Formula & Space group & System & Theory & Surface energy [J/m²] \\
\hline
rhombohedral CoCu(11-20) & R-3m, #166 & 6.2 Å film & PBE & 1.95 \\